Calculated properties

| crystal | symmetry | method | remark | E_form [eV/atom] |
|---|---|---|---|---|
| Sc₄N₃ | #221 | PBEsol | - | -1.74 |
| Fe4ZrSi3 | P4/mmm | r2SCAN-L | - | -0.33 |
| RbOsF₆ | #166 | LDA | doubtful: it includes the strain energy of another functional's geometry | -2.33 |
| La₂O | #186 | optB86b-vdW | doubtful: it includes the strain energy of another functional's geometry | -1.86 |
| MoB₃ (molybdenum triboride) | #166 | vdW-DF3-opt2 | - | -0.32 |
| HgZnTe₂ | #122 | PET-MAD-S 1.6+D3(BJ) (machine-learned potential) | - | -0.38 |
| CsNaZnS2 | C2/c | r2SCAN+D3(BJ) | doubtful: it includes the strain energy of another functional's geometry | -1.29 |
| PdGe (palladium monogermanide) | #129 | r2SCAN | - | -0.35 |
| BaCaMo₂O₈ | #82 | MS-PBEl | - | -2.49 |
| Y4SbS3 | I4/mmm | PET-MAD-S 1.6 (machine-learned potential) | - | -2.02 |
| HfZrGe₂As₂ | #99 | optPBE-vdW | - | -0.67 |
| BaZnIn₃ | #119 | PBEsol | - | -0.34 |
| Cd₂Zn₂STeSe₂ | #38 | HSE06 | - | -0.74 |
| Zn₈S₇Se | #156 | PBEsol | - | -0.80 |
| BaPb₂S₃ | #71 | HSE06 | doubtful: it includes the strain energy of another functional's geometry | -1.15 |
| CaIrGaAl | #160 | r2SCAN | - | -0.68 |
| CuAgIn₄Sn₄ | #38 | SOGGA | - | 0.01 |
| Ta5VC3 | P3m1 | AM05 | doubtful: it includes the strain energy of another functional's geometry | -0.60 |
| HfReSi | #189 | TPSS | - | -0.83 |
| Al₄SbAs₃ | #221 | HSE06 | - | -0.15 |
| Ag₂Ni₃In | #166 | LDA | - | 0.09 |
| GaI2 | C2/m | LDA | - | -0.76 |
| GaAlPBi | #25 | r2SCAN | - | -0.20 |
| Cs₂SrMnBr₆ | #164 | r2SCAN+rVV10 | - | -2.11 |